First-principles data

| compound | space group | case | theory | remark | result |
|---|---|---|---|---|---|
| AlGa8Ni6 | R-3 | (10-11)-oriented surface, 11.1 Å film | TASK | - | near-Fermi-level density of states (DOS, window half-width ≈ 0.2 eV) 0.378 states/eV per atom |
| Al4GaN2As3 | R3m | (11-20)-oriented surface, 5.5 Å film | DFT (PBEsol) | doubtful: the cells may differ in a second way, such as a distortion that only some of them made, so their differences needn't come from the stated change | surface energy per unit area 0.55 J m-2 |
| Hf3PtSe8 | P-3m1 | neutral Hf interstitial, 36-atom cell, from the pure elements | r2SCAN meta-GGA | doubtful: it includes the strain energy of another functional's geometry | formation energy E_f -0.40 eV |
| CuLi4Br5 | R3m | chlorine on the bromine site (ClBr) (site 3 of 5), 1 in 15 | HSE06 hybrid DFT | - | theoretical max. energy gap near E_F 3.402 eV; theoretical E_gap (HOMO-LUMO) 3.402 eV |
| NbNi2Cu | Pmmn | - | r2SCAN meta-GGA | - | a 4.306 Å; cell length b 5.211 Å; c 4.417 Å; density 9.174 g cm⁻³; mean NN distance 2.496 Å; average distance d_avg from Nb to the 12 nearest atoms 2.607 Å |
| BiPdGd | - | (110)-cut slab, about 12 Å thick, with Y for the outermost Gd | HSE12s | - | net spin moment 1.41 μ_B/atom |
| PtTi2 | I4/mmm | (100)-oriented surface, 6.3 Å film | PET-MAD-S 1.6 (machine-learned potential) | - | surface energy per unit area 2.32 J m-2 |
| Cs2PdH6 | Fm-3m | - | SCAN+rVV10 | - | formation energy -0.33 eV/atom |
| GaIn4Hf2 | P4/mbm | neutral indium antisite on the hafnium site (InHf), 28-atom cell | r2SCAN meta-GGA | - | near-Fermi-level density of states (DOS, window half-width ≈ 0.4 eV) 0.449 states/eV per atom |
| ScMgNO | P4/mmm | - | HSE06 hybrid DFT | - | theoretical max. energy gap near E_F 2.004 eV; theoretical E_gap (HOMO-LUMO) 2.004 eV |
| Hf2Te3 | R-3 | neutral vacancy on the hafnium sublattice (VHf) (8-fold site), 30-atom cell | r2SCAN+D3(BJ) | - | near-Fermi-level density of states (DOS, window half-width ≈ 0.4 eV) 0.407 states/eV per atom |
| ZrNiGa | P-62m | (10-10) surface, 17.7 Å film | r2SCAN meta-GGA | - | near-Fermi-level density of states (DOS, window half-width ≈ 0.2 eV) 0.520 states/eV per atom |